Computed values

Q: What does PBE0-D3(BJ)/SMD//B3LYP-D4 with no outer waters and a literature proton hydration energy give for [Cr(C$_{2}$O$_{4}$)(H$_{2}$O)$_{4}$]⁺(aq) = [Cr(C$_{2}$O$_{4}$)(OH)(H$_{2}$O)$_{3}$](aq) + H⁺(aq) (ligand, in any protonation state: oxalate) (remark: the same calculation in ωB97M-V/SMD missed its lab check; the method's mean absolute error on like measurements is 4.1 log units)?
A: The pKa at 25 °C is 1.8.

Q: What does HSE06 on r2SCAN geometries give for an O atom (bonded to 1 In, 1 Ga and 1 Zn; 3.78 Å from the defect) at an O vacancy (charge +2; the missing O was bonded to 1 In and 2 Ga; nearest metals Ga at 2.0 Å, In at 2.1 Å, In at 2.8 Å, Ga at 3.0 Å and Ga at 3.1 Å) in amorphous InGaZnO$_{4}$ quenched at 270 K/ps (remark: such values missed their lab check; a learned potential made the glass)?
A: The quadrupole coupling C_Q of ¹⁷O is 6.09 MHz.

Q: What does binary-encounter-Bethe (BEB) theory on G0W0 levels//ωB97X-D3(BJ) give for gaseous SiH2(NSi2H6) (name: (disilylamido)dihydridosilicon) (remark: not checked against measurements)?
A: The electron energy at the peak of the ionization cross section is 62 eV.

Q: What does HSE06 give for the (Zr$_{Ga}$ + Zn$_{Ga}$) complex in monoclinic gallium sesquioxide (charge +1, spin 1/2, on the Ga site with 4 O at a mean 1.84 Å and the Ga site with 6 O at a mean 2.00 Å, about C1 symmetry, nucleus: Ga with 6 O at 1.92 to 2.06 Å, 2.02 Å from the atom with the most spin)?
A: The net spin on the atom (in its Voronoi cell) is -0.005 electrons, the net s spin on the atom (in its PAW sphere) is -0.003 electrons and the net p spin on the atom (in its PAW sphere) is -0.005 electrons.

Q: What does HSE06 give for O interstitial near the amorphous Al$_{2}$O$_{3}$/amorphous SiO$_{2}$ interface (layer: amorphous SiO$_{2}$, distance from interface 2: 0.1 Å, bonded atoms: 1 Al + 1 O (charge +1), 3 Al (charge -2)) (remark: one site in one model)?
A: The net spin moment (charge state +1) is 1 μB, the length of the O atom's shortest bond, to O (charge state +1) is 1.300 Å, the intrinsic atomic orbital (IAO) charge of the O atom (charge state +1) is -0.23 e and the largest Hirshfeld spin of one atom, on O (charge state +1) is 0.55 μB.

Task: estimate the HSE06 result for the (Zn$_{In}$ + Ti$_{In}$) complex in cubic diindium trioxide (charge +1, spin 1/2, on the In site with 6 O at a mean 2.19 Å and the In site with 6 O at a mean 2.19 Å, about C1 symmetry, nucleus: O with 4 In at 2.15 to 2.29 Å, 2.66 Å from the atom with the most spin) (remark: a lower, rearranged state exists).
Answer: net p spin on the atom (in its PAW sphere) 0.082 electrons

Q: What does r2SCAN give for Re on Al's site in YAl3N4 [Cm] (an ordered alloy, on the 2a site with 4 N neighbours at a mean 1.96 Å)?
A: The distance from the Re atom to its nearest neighbour, N (charge -2) is 2.02 Å and the displacement of the Re atom from the lattice site (charge -2) is 0.69 Å.

Q: What does r2SCAN on r2SCAN+rVV10 geometries give for a Cl atom (in AlCl2; bonded to Al) of the adsorbed product of the step O-H* + AlCl3 → O-AlCl2* + HCl on hydroxylated monoclinic HfO2(001), with 7.6 bridging OH per nm² (coverage 0.95 per nm²) (remark: the product may have lower forms)?
A: The Bader charge of Cl (ground state) is -0.82 e, the Bader charge of Cl (with the core hole, counting its charge) is 0.03 e and the adsorbate's gain of Bader electrons with the core hole (which overstates the charge transfer) is 0.14.

Q: What does detailed balance with unit sticking on r2SCAN+rVV10//rev-vdW-DF2 give for adsorbed NH$_{3}$ on the Al/Cu-terminated (001) facet of the η2 phase of CuAl (lattice parameters a > c > b) (remark: the same calculation in rev-vdW-DF2 missed its lab check on binding energies)?
A: The log10 of the desorption rate constant in s⁻¹ (200 °C) is 3.2, the log10 of the desorption rate constant in s⁻¹ (300 °C) is 5.3 and the log10 of the desorption rate constant in s⁻¹ (400 °C) is 6.7.

Q: What does r2SCAN give for the In$_{Ti}$ defect in rhombohedral barium metatitanate?
A: The distance from the In atom to its nearest neighbour, O (charge +1) is 2.10 Å, the displacement of the In atom from the lattice site (charge +1) is 0.12 Å, the distance from the In atom to its nearest neighbour, O (charge -1) is 2.13 Å and the displacement of the In atom from the lattice site (charge -1) is 0.14 Å.

Task: estimate the r2SCAN+rVV10 result for Ce-substituted ZnO in the rocksalt structure (cation-site occupancy: 2.08% Ce, 2.08% compensating vacancies) (no applied stress, one SQS realization with cell contents Zn$_{46}$CeO$_{48}$).
Answer: volume per cation site 19.48 Å³

Task: estimate the transition-state theory with Eckart tunneling on PW6B95-D3(BJ)//ωB97X-D3(BJ) result for the gas-phase protolysis MoH2(EtCp)2 + HCOOH → MoH2(EtCp)(HCOO) + EtCpH (EtCpH: 1-ethylcyclopentadiene) (remark: the same calculation in ωB97M-V missed its lab check on rates).
Answer: log10 of the rate constant in cm³ molecule⁻¹ s⁻¹ (100 °C, high-pressure limit) -33.6, log10 of the rate constant in cm³ molecule⁻¹ s⁻¹ (200 °C, high-pressure limit) -29.7, log10 of the rate constant in cm³ molecule⁻¹ s⁻¹ (300 °C, high-pressure limit) -27.2 and log10 of the rate constant in cm³ molecule⁻¹ s⁻¹ (400 °C, high-pressure limit) -25.4

Task: estimate the r2SCAN+rVV10 result for the etch step (*Ge)(*Si)(*SiH)GeH + H(g) → (*Si)(*SiH)GeH2 + *Ge• (H• breaking the Ge-Ge back bond) on Si0.5Ge0.5(100)-(2×1), with one H on each dimer atom (at a site with one Ge that starts bonded to H at 1.54, Si at 2.40, Si at 2.46 and Ge at 2.44 Å, whose 2.44 Å bond breaks, 1.22 nm² cell) (remark: one random arrangement of the alloy).
Answer: zero-point correction to the reaction energy (from the separated reactants to the product) 0.19 eV

Q: What does RPBE on r2SCAN+rVV10 geometries give for a shorted capacitor of polar (Pca21) ZrO2 (111) between Ru(0001) electrodes (6 cation planes thick, hcp Ru strained to fit the film, abrupt single-domain model, polarization counted from cubic fluorite, with 1/2 O removed and 1/2 N added for each outermost cation at its top interface, polarized toward the top interface) (remark: not checked against measurements)?
A: The shift of the top interface's electron barrier from the stoichiometric interface's is -0.36 eV.

Task: estimate the RPBE on rescaled r2SCAN geometries result for a freestanding [2$\bar{1}$$\bar{1}$0]-oriented nanowire, 0.65 nm in diameter, of vanadium disilicide [P6$_{2}$22] (12-atom V$_{4}$Si$_{8}$ repeat unit, axial transport at 300 K) (remark: not checked against measurements; partly reconstructed from the ideal cut; functionals differ widely on its moments).
Answer: ballistic conductance (Fermi level shifted by -0.1 eV) 2.32 G₀ and ballistic conductance (Fermi level shifted by +0.2 eV) 2.11 G₀

Q: What does B3LYP-D4/C-PCM give for H$_{2}$O$_{2}$ oxidation of the Si–H bond in Si(OSiH$_{3}$)(SiH$_{3}$)$_{2}$-H in water in the presence of HF (cluster model of native oxide on Si) (3 extra explicit H2O, preassociated etchant at 1 mol/L, multistep oxidation) (remark: this method missed its lab check)?
A: The Gibbs energy rise at 25 °C (between the two points that set ωB97M-V's barrier) is 100.0 kJ/mol.

Q: What does TASK on r2SCAN+rVV10 geometries give for an MFM capacitor at V = 0 (film: Pca21 Hf$_{0.5}$Zr$_{0.5}$O$_{2}$ (001), both electrodes: Mo (110)) (8 cation planes thick, ordered alloy, bcc Mo strained to fit the film, abrupt single-domain model, polarization counted from cubic fluorite, with 1/2 F added for each outermost cation at its top interface, at the bottom electrode) (remark: the same calculation in r2SCAN+rVV10 missed its lab check; includes any change in the interface's bonding)?
A: The change in the electron barrier on polarization switching (pointing away from the electrode minus toward it) is 0.02 eV.

Q: What does r2SCAN+rVV10 give for Ta adatom on free-standing O-doped 1H-MoTe$_{2}$ monolayer (one upper-face Te replaced by O) (remark: this method missed its lab check; the top is a crossing of two electronic states; the path crosses beside the opening)?
A: The energy relative to the free atom (at the transition state for passing through) is -2.20 eV, the energy relative to bulk Ta (at the transition state for passing through) is 6.10 eV and the energy relative to an adatom on the pristine sheet (at the transition state for passing through) is 0.24 eV.

Task: estimate the r2SCAN result for an O atom (bonded to 3 In and 1 Ga; 3.61 Å from the defect) at an O vacancy (charge 0; the missing O was bonded to 3 In and 1 Ga; nearest metals In at 1.7 Å, In at 2.0 Å, Ga at 2.4 Å, In at 2.7 Å and In at 3.6 Å) in non-crystalline In-Ga oxide of metal composition In:Ga = 3:1 (remark: such values missed their lab check; a learned potential made the glass).
Answer: quadrupole coupling C_Q of ¹⁷O -2.91 MHz and field-gradient asymmetry η 0.67

Task: estimate the PBEsol result for the band of the rock of CH3 bonded to N (the 3rd highest in wavenumber of 3 such; 4 modes per cell) at the reacting site before the step N-Hf(NH2)(NMe2)2* + NH3 → N-Hf(NH2)2(NMe2)* + HNMe2 (earlier: Hf(NMe2)4 binds at N-H and loses NMe2 as HNMe2, then NH3 replaces the grafted group's NMe2 with NH2, releasing HNMe2) on β-Si3N4(0001) with 6.0 NH2 and 6.0 NH per nm² (1.5 nm² cell) (remark: not checked against measurements).
Answer: infrared intensity (per cell, field normal to the surface) 0.9 km/mol

Q: What does r2SCAN with HSE06 band edges give for the K$_{Ga}$ defect in ordered Ga$_{0.125}$Al$_{0.875}$N [Cm] (ordered phase of the alloy, optimal growth conditions for incorporation, chemical potentials of -0.18 eV (K) and -0.27 eV (Ga) relative to their elemental references) (remark: not converged with the cell's size; not checked against measurements)?
A: The formation energy with Fermi level at valence band top (charge -2) is 11.77 eV and the formation energy with Fermi level in mid gap is 6.54 eV.

Q: What does r2SCAN give for GaAs (F-43m) with Al on 3.12% of the Ga sites (6.9×10²⁰ cm⁻³) (periodic array of neutral dopants, at the undoped r2SCAN lattice, no spin-orbit coupling) (remark: not checked against measurements)?
A: The number of free carriers per dopant in the host's bands is 0.00.

Task: estimate the r2SCAN result for a Zn atom (bonded to 5 O; 3.82 Å from the defect) at an O vacancy (charge +2; the missing O was bonded to 2 In and 2 Zn; nearest metals In at 2.0 Å, In at 2.2 Å, Zn at 2.6 Å, Zn at 2.9 Å and Zn at 3.1 Å) in amorphous multicomponent oxide with In, Ga and Zn cations in a mole ratio of 3:1:1 (remark: not checked against measurements; a learned potential made the glass; includes a lasting rearrangement of the glass; without the cell's charged background, about 0.2 eV higher per unit of positive charge; with the core hole its sign may differ).
Answer: initial-state Zn 1s binding-energy shift (relative to its element's mean in the defect-free film) -0.22 eV and initial-state Zn 1s binding-energy shift (relative to the same atom without the defect) 0.14 eV

Q: What does ωB97M-V/C-PCM//B3LYP-D4 give for the aqueous cleavage of the Ge-O bond of Ge(OH)3-OGe(OH)3 (a cluster model of GeO2) by acid hydrolysis with H3O⁺ (4 further explicit waters, etchant at 1 mol/L, associative path) (remark: this method missed its lab check; the change with temperature is unreliable; probably too high, as the hydronium must stay beside the bond)?
A: The log10 of the Eyring rate per bond in s⁻¹ (80 °C, 1 mol/L of etchant) is 2.8 and the log10 of the Eyring rate per bond in s⁻¹ (160 °C, 1 mol/L of etchant) is 2.5.

Task: estimate the r2SCAN result for an O atom (bonded to 1 In and 2 Zn; 3.21 Å from the defect) at an O vacancy holding one H (charge +1; as H on metal; the missing O was bonded to 1 In and 3 Zn; nearest metals Zn at 2.0 Å, Zn at 2.1 Å, In at 2.4 Å, Zn at 2.8 Å and Zn at 3.4 Å) in amorphous In-Zn oxide (In:Zn = 1:3) (remark: not checked against measurements; a learned potential made the glass; without the cell's charged background, about 0.2 eV higher per unit of positive charge; with the core hole its sign may differ).
Answer: initial-state O 1s binding-energy shift (relative to its element's mean in the defect-free film) -0.14 eV and initial-state O 1s binding-energy shift (relative to the same atom without the defect) 0.18 eV

Task: estimate the HSE06-D3(BJ) on r2SCAN+rVV10 geometries result for an isolated He atom on free-standing pristine single-layer 1H-MoTe$_{2}$ (remark: r2SCAN+rVV10 missed its lab check on the few such cases measured; partly strain, at r2SCAN+rVV10's lattice constant).
Answer: energy relative to the free gas (at the transition state for passing through) 3.74 eV, barrier to pass through the sheet from its physisorption well 3.75 eV and barrier from its well within the opening to the highest point of its way through 0.74 eV

Q: What does r2SCAN give for an O atom (bonded to 4 Zn; 3.06 Å from the defect) at an O vacancy holding two H (charge 0; as two H on metals; the missing O was bonded to 1 In and 3 Zn; nearest metals Zn at 1.9 Å, Zn at 2.0 Å, In at 2.1 Å, Zn at 2.7 Å and Zn at 2.9 Å) in amorphous In-Zn oxide (In:Zn = 1:2) (remark: such values missed their lab check; a learned potential made the glass)?
A: The quadrupole coupling C_Q of ¹⁷O is -2.70 MHz and the field-gradient asymmetry η is 0.73.

Task: estimate the PBE0-D3(BJ)/SMD//B3LYP-D4 with 12 explicit outer waters result for [Pb(H$_{2}$O)$_{6}$]²⁺ + HPO$_{4}$²⁻ = [Pb(HPO$_{4}$)(H$_{2}$O)$_{5}$] + H$_{2}$O (aqueous) (ligand, in any protonation state: phosphate) (remark: the same calculation in ωB97M-V/SMD missed its lab check; the method's mean absolute error on like measurements is 3.3 log units).
Answer: log10 of the binding constant at 25 °C 6.9

Task: estimate the PBEsol result for the band of the rock of CH3 bonded to Si (mixed with the rock of CH3 bonded to Ga; 2 modes per cell) at the reacting site after the step Ga(CH3)3(g) → Ga(CH3)2* + CH3* (at two bonded surface atoms (bare Si and bare Si)) on Si(110) with adsorbed H covering the rest of the surface (1.3 nm² supercell) (remark: the product may have lower forms).
Answer: harmonic wavenumber (intensity-weighted mean) 751 cm-1

Q: What does r2SCAN give for WC [P-6m2] (WC-type structure, under a constant hydrostatic pressure of 8 GPa, in tension along [0001], other stresses relaxed, stress and strain counted from the hydrostatic state) (remark: past the first instability in r2SCAN)?
A: The transverse strain (along [2-1-10], at 30% tensile strain) is -4.7 %, the transverse strain (along [2-1-10], at 32.5% tensile strain) is -5.1 % and the transverse strain (along [2-1-10], at 35% tensile strain) is -5.6 %.

Task: estimate the PBEsol ΔSCF on r2SCAN+rVV10 geometries result for an O atom (in C9H17N2O3Ti; bonded to 2 O) of the adsorbed product of the step O-Ti(C5H5)(NMe2)2* + O3 → O-Ti(NMe2)2(C5H5O3)* (earlier: TiCp(NMe2)3 binds at O-H and loses NMe2 as HNMe2) on hydroxylated α-cristobalite SiO$_{2}$(101) (single silanols, 4.9 OH/nm²) (coverage 0.61 × 10¹⁴ cm⁻²) (remark: its lab check passed, but had no case like this; the product may have lower forms; less sure, as electrons probably drifted into a level that the hole pulls down).
Answer: core-level O 1s binding energy (from the vacuum level of the adsorbate-free surface, calibrated to one measured line) 540.29 eV and core-level O 1s binding-energy shift (relative to the substrate's own line) 2.35 eV

Task: estimate the HISS result for an Al vacancy near the interface of SiO2 on the polar faces of Al0.25Ga0.75N (3.1 Å into the Al0.25Ga0.75N from interface 1, the metal face, (0001), of Al0.25Ga0.75N against SiO2, at a site bonded to 4 N) (remark: one site in one model; the defect moves or rebonds away from this site; not converged with the cell's size; an unsure charge correction; the same calculation in HSE06 missed its lab check).
Answer: effective correlation energy U (charge +3) 0.80 eV